crystal & space group & functional & result \\
\hline
Mg5WIr6 & Immm & r²SCAN & unscreened plasma energy of free electrons 4.91 eV; least unscreened plasma energy over polarisations 4.36 eV; lowest plasmon 18.81 eV; sunlight absorbed by an opaque piece 42 %; daylight through a 10 nm film 20 %; width of hyperbolic range 0.00 eV \\
Mg3Pt5 & Cmmm & r²SCAN & unscreened plasma energy of free electrons 5.07 eV; least unscreened plasma energy over polarisations 4.81 eV; lowest plasmon 19.32 eV; plasmonic quality −ε1/ε2 at 633 nm 0.29; sunlight absorbed by an opaque piece 34 %; daylight through a 10 nm film 23 % \\
Mg₆GaO₈ & Fm-3m & r²SCAN & unscreened plasma energy of free electrons 1.02 eV; lowest plasmon 1.17 eV; width of clear window above plasmon 0.00 eV; sunlight absorbed by an opaque piece 87 %; daylight through a 10 nm film 93 %; mean interband ε2 from 800 to 2500 nm 2.3 \\
Ta4AlGe & P4/mcc & r²SCAN & unscreened plasma energy of free electrons 3.50 eV; least unscreened plasma energy over polarisations 2.53 eV; lowest plasmon 20.34 eV; sunlight absorbed by an opaque piece 45 %; daylight through a 10 nm film 19 %; width of hyperbolic range 0.00 eV \\
Ca₃Pd₄Al₄ & I-43m & r²SCAN & unscreened plasma energy of free electrons 3.68 eV; lowest plasmon 11.30 eV; plasmonic quality −ε1/ε2 at 633 nm 0.68; sunlight absorbed by an opaque piece 36 %; daylight through a 10 nm film 35 %; mean interband ε2 from 800 to 2500 nm 33 \\
La₂Ni₅Zn₅ & Pmmm & r²SCAN & unscreened plasma energy of free electrons 3.96 eV; least unscreened plasma energy over polarisations 3.32 eV; lowest plasmon 12.50 eV; plasmonic quality −ε1/ε2 at 633 nm 0.36; sunlight absorbed by an opaque piece 36 %; daylight through a 10 nm film 28 % \\
HfMnRuPt & F-43m & r²SCAN & unscreened plasma energy of free electrons 3.06 eV; lowest plasmon 14.18 eV; sunlight absorbed by an opaque piece 45 %; daylight through a 10 nm film 25 %; mean interband ε2 from 800 to 2500 nm 39 \\
ordered PdIn₀.₅Al₀.₅ & P4/mmm & r²SCAN & unscreened plasma energy of free electrons 7.51 eV; least unscreened plasma energy over polarisations 6.86 eV; lowest plasmon 14.54 eV; plasmonic quality −ε1/ε2 at 633 nm 0.25; sunlight absorbed by an opaque piece 32 %; daylight through a 10 nm film 39 % \\
Ta₄ZnSi & I422 & r²SCAN & unscreened plasma energy of free electrons 3.94 eV; least unscreened plasma energy over polarisations 3.28 eV; lowest plasmon 20.32 eV; sunlight absorbed by an opaque piece 45 %; daylight through a 10 nm film 21 %; width of hyperbolic range 0.00 eV \\
Mo₂Rh₃Zn & P4/mmm & r²SCAN & unscreened plasma energy of free electrons 6.40 eV; least unscreened plasma energy over polarisations 5.81 eV; lowest plasmon 10.69 eV; plasmonic quality −ε1/ε2 at 633 nm 0.07; sunlight absorbed by an opaque piece 33 %; daylight through a 10 nm film 11 % \\
Ta₂Pd₃Pt₄ & C2/m & r²SCAN & unscreened plasma energy of free electrons 3.51 eV; least unscreened plasma energy over polarisations 2.97 eV; sunlight absorbed by an opaque piece 43 %; daylight through a 10 nm film 16 %; width of hyperbolic range 0.00 eV; mean interband ε2 from 800 to 2500 nm 35 \\
CaMgCuGe₂ & I-4m2 & r²SCAN & unscreened plasma energy of free electrons 4.52 eV; least unscreened plasma energy over polarisations 3.95 eV; lowest plasmon 14.14 eV; sunlight absorbed by an opaque piece 51 %; daylight through a 10 nm film 29 %; width of hyperbolic range 0.25 eV \\
SrPdIn₂ & Cmcm & r²SCAN & unscreened plasma energy of free electrons 4.42 eV; least unscreened plasma energy over polarisations 3.86 eV; lowest plasmon 10.92 eV; plasmonic quality −ε1/ε2 at 633 nm 0.12; sunlight absorbed by an opaque piece 40 %; daylight through a 10 nm film 28 % \\
Ba₂Ru₂Ge₂C & C2/m & r²SCAN & unscreened plasma energy of free electrons 3.19 eV; least unscreened plasma energy over polarisations 2.04 eV; lowest plasmon 11.51 eV; sunlight absorbed by an opaque piece 57 %; daylight through a 10 nm film 38 %; width of hyperbolic range 0.00 eV \\
Rh2InSn & I4/mmm & r²SCAN & unscreened plasma energy of free electrons 5.62 eV; least unscreened plasma energy over polarisations 4.65 eV; lowest plasmon 15.97 eV; sunlight absorbed by an opaque piece 43 %; daylight through a 10 nm film 27 %; width of hyperbolic range 0.00 eV \\
Ti₂TaCo & P4/mmm & r²SCAN & unscreened plasma energy of free electrons 4.20 eV; least unscreened plasma energy over polarisations 3.06 eV; lowest plasmon 18.61 eV; plasmonic quality −ε1/ε2 at 633 nm 0.02; sunlight absorbed by an opaque piece 40 %; daylight through a 10 nm film 21 % \\
BaLa₄Te₅ & C2/m & r2SCAN+rVV10 & unscreened plasma energy of free electrons 3.45 eV; least unscreened plasma energy over polarisations 2.80 eV; lowest plasmon 11.53 eV; sunlight absorbed by an opaque piece 58 %; daylight through a 10 nm film 77 %; width of hyperbolic range 0.00 eV \\
Tb₂Cu₂In & P4/mbm & r²SCAN & unscreened plasma energy of free electrons 3.85 eV; least unscreened plasma energy over polarisations 3.25 eV; lowest plasmon 13.31 eV; plasmonic quality −ε1/ε2 at 633 nm 0.14; sunlight absorbed by an opaque piece 42 %; daylight through a 10 nm film 33 % \\
Sc₃RuGa₃ & C2/m & r²SCAN & unscreened plasma energy of free electrons 3.14 eV; least unscreened plasma energy over polarisations 1.41 eV; lowest plasmon 14.68 eV; plasmonic quality −ε1/ε2 at 633 nm 0.07; sunlight absorbed by an opaque piece 43 %; daylight through a 10 nm film 29 % \\
ordered Mg₀.₅Zn₀.₅Au & P4/mmm & r²SCAN & unscreened plasma energy of free electrons 8.87 eV; plasmonic quality −ε1/ε2 at 633 nm 1.1; sunlight absorbed by an opaque piece 17 %; daylight through a 10 nm film 19 %; width of hyperbolic range 0.00 eV; mean interband ε2 from 800 to 2500 nm 22 \\
NaAg₅Cl₈ & I-4 & r2SCAN+rVV10 & unscreened plasma energy of free electrons 1.47 eV; least unscreened plasma energy over polarisations 1.10 eV; lowest plasmon 16.85 eV; sunlight absorbed by an opaque piece 79 %; daylight through a 10 nm film 89 %; width of hyperbolic range 0.00 eV \\
Ca₂Pt₄Zn₃In & P-4m2 & r²SCAN & unscreened plasma energy of free electrons 4.59 eV; least unscreened plasma energy over polarisations 4.27 eV; lowest plasmon 9.89 eV; plasmonic quality −ε1/ε2 at 633 nm 0.65; sunlight absorbed by an opaque piece 34 %; daylight through a 10 nm film 29 % \\
TaNb2Pt3 & Pmma & r²SCAN & unscreened plasma energy of free electrons 4.81 eV; least unscreened plasma energy over polarisations 3.20 eV; lowest plasmon 13.72 eV; plasmonic quality −ε1/ε2 at 633 nm 0.17; sunlight absorbed by an opaque piece 36 %; daylight through a 10 nm film 15 % \\
Ca3Mg2Al & Cmmm & r²SCAN & unscreened plasma energy of free electrons 4.01 eV; least unscreened plasma energy over polarisations 3.80 eV; lowest plasmon 10.54 eV; plasmonic quality −ε1/ε2 at 633 nm 0.48; sunlight absorbed by an opaque piece 33 %; daylight through a 10 nm film 36 % \\
PtTe₂Se₂ & C2/m & r2SCAN+rVV10 & unscreened plasma energy of free electrons 2.17 eV; least unscreened plasma energy over polarisations 1.53 eV; lowest plasmon 18.00 eV; sunlight absorbed by an opaque piece 56 %; daylight through a 10 nm film 29 %; width of hyperbolic range 0.00 eV \\
FeNi2RhN & P4/mmm & r²SCAN & unscreened plasma energy of free electrons 4.47 eV; least unscreened plasma energy over polarisations 4.32 eV; plasmonic quality −ε1/ε2 at 633 nm 0.10; sunlight absorbed by an opaque piece 42 %; daylight through a 10 nm film 27 %; width of hyperbolic range 0.00 eV \\
AuSb₃ & R-3m & r2SCAN+rVV10 & unscreened plasma energy of free electrons 8.95 eV; least unscreened plasma energy over polarisations 8.74 eV; lowest plasmon 15.49 eV; plasmonic quality −ε1/ε2 at 633 nm 2.1; sunlight absorbed by an opaque piece 12 %; daylight through a 10 nm film 14 % \\
BaCaAu₃ & Cmcm & r²SCAN & unscreened plasma energy of free electrons 3.70 eV; least unscreened plasma energy over polarisations 3.25 eV; lowest plasmon 8.95 eV; plasmonic quality −ε1/ε2 at 633 nm 0.35; sunlight absorbed by an opaque piece 47 %; daylight through a 10 nm film 44 % \\
Mg₁₀Ag₃Ga₃ & P-62m & r²SCAN & unscreened plasma energy of free electrons 4.43 eV; lowest plasmon 11.24 eV; plasmonic quality −ε1/ε2 at 633 nm 1.2; sunlight absorbed by an opaque piece 21 %; daylight through a 10 nm film 16 %; width of hyperbolic range 0.00 eV \\
Zr2Ti3Ni2 & C2/m & r²SCAN & unscreened plasma energy of free electrons 2.39 eV; least unscreened plasma energy over polarisations 2.11 eV; lowest plasmon 15.64 eV; sunlight absorbed by an opaque piece 42 %; daylight through a 10 nm film 22 %; width of hyperbolic range 0.00 eV \\
ordered Mg₁.₅Zn₃.₅Ag & R-3m & r²SCAN & unscreened plasma energy of free electrons 5.44 eV; least unscreened plasma energy over polarisations 5.07 eV; lowest plasmon 10.83 eV; plasmonic quality −ε1/ε2 at 633 nm 0.83; sunlight absorbed by an opaque piece 23 %; daylight through a 10 nm film 15 % \\
ZrRh4Zn3 & P4/mmm & r²SCAN & unscreened plasma energy of free electrons 4.48 eV; least unscreened plasma energy over polarisations 4.35 eV; lowest plasmon 13.68 eV; sunlight absorbed by an opaque piece 45 %; daylight through a 10 nm film 21 %; width of hyperbolic range 0.00 eV \\